According to r²SCAN, Hf-site Ta (Ta_Hf) (18-fold site) in hexagonal Hf2Fe12P7 (space group P-6) (substituted fraction x = 1/4) (remark: doubtful) has an average DOS within approximately ±0.4 eV of the Fermi level of 0.516 states/eV per atom, a spin polarization near EF of 30.99 %, a total spin moment per cell of 0.542 Bohr magnetons and a largest on-site spin moment of 2.015 Bohr magnetons.
At the r²SCAN level, a neutral N-site vacancy (V_N) (next to 4 Sc and 2 Zr) in cubic ZrSc3N4 (space group Pm-3m) (32-atom supercell) shows an average DOS within approximately ±0.4 eV of the Fermi level of 0.158 states/eV per atom.
According to HSE06, N-site O (O_N) (site 3 of 8) in trigonal TaNbN2 (space group P3m1) (12.5% O doping) has an average DOS within approximately ±0.4 eV of the Fermi level of 0.199 states/eV per atom.
According to HSE06, Fe-site Co (Co_Fe) in cubic ScFe4Ga (space group F-43m) (substituted fraction x = 1/16) has an average DOS within approximately ±0.4 eV of the Fermi level of 0.396 states/eV per atom, a spin polarization near EF of -25.18 %, a total spin moment per cell of 41.76 Bohr magnetons and a largest on-site spin moment of 3.057 Bohr magnetons.
According to r²SCAN, Se substituting for Te (site 1 of 3) in Sc4STe5 (space group P-1) (1 in 15) has an average DOS within approximately ±0.4 eV of the Fermi level of 0.207 states/eV per atom.
According to BEEF-vdW, Zr3TiCo4Ni4Zn4 (space group I-42m) has an average DOS within approximately ±0.4 eV of the Fermi level of 0.684 states/eV per atom.
At the MS0 level, bcc wolfram (remark: doubtful) shows an average DOS within approximately ±0.4 eV of the Fermi level of 0.565 states/eV per atom.
At the LDA level, monoclinic Pt4Bi3SbSe4 (space group Cm) (remark: doubtful: the average over energy may be far from the value at the Fermi level itself, and can even change the other way) shows an average DOS within approximately ±0.4 eV of the Fermi level of 0.424 states/eV per atom.
According to r²SCAN, Mo-site W (W_Mo) (site 2 of 3) in tetragonal Mo5Ir4Rh (space group P4/mmm) (10% W doping) has an average DOS within approximately ±0.4 eV of the Fermi level of 0.573 states/eV per atom.
According to r²SCAN, Ag substituting for Ir (site 2 of 3) in WIr2Rh (space group Amm2) (1 in 16) has an average DOS within approximately ±0.4 eV of the Fermi level of 0.596 states/eV per atom.
According to GGA-PBEsol, a neutral Pt-on-Ga antisite (5-fold site) in La2Pt4ZnGa3 (space group P-4m2) (30-atom cell) has an average DOS within approximately ±0.4 eV of the Fermi level of 0.571 states/eV per atom.
According to HSE06, a neutral W-site vacancy (V_W) in hexagonal Ta2WN3 (space group P-6m2) (24-atom supercell) has an average DOS within approximately ±0.4 eV of the Fermi level of 0.178 states/eV per atom.
According to r²SCAN, Cr-site Si (Si_Cr) in L12 CrPt3 (substituted fraction x = 1/8) has an average DOS within approximately ±0.4 eV of the Fermi level of 1.034 states/eV per atom, a spin polarization near EF of 47.51 %, a total spin moment per cell of 21.85 Bohr magnetons and a largest on-site spin moment of 3.255 Bohr magnetons.
According to GGA-PBEsol, Ba-site La (La_Ba) in orthorhombic BaCd2 (space group Imma) (substituted fraction x = 1/8) has an average DOS within approximately ±0.4 eV of the Fermi level of 0.784 states/eV per atom.
According to r²SCAN, Ag-site Au (Au_Ag) in tetragonal La2AgCu3Al4 (space group P-4m2) (substituted fraction x = 1/4) has an average DOS within approximately ±0.4 eV of the Fermi level of 0.591 states/eV per atom.
At the mBEEF level, a substitutional La dopant (La_Ti) (14-fold site) in hexagonal titanium (space group P6/mmm) (2.78% La doping) shows an average DOS within approximately ±0.4 eV of the Fermi level of 1.124 states/eV per atom.